surface reaction TaNCl₃(ads) → TaCl₃(ads) + N(ads) on ε-TaN(101̄1) with N termination | r2SCAN+rVV10//rev-vdW-DF2 (remark: the same calculation in rev-vdW-DF2 missed its lab check; the saddle is mainly another motion than the bond's breaking) | Ea from the adsorbed reactant: 1.85 eV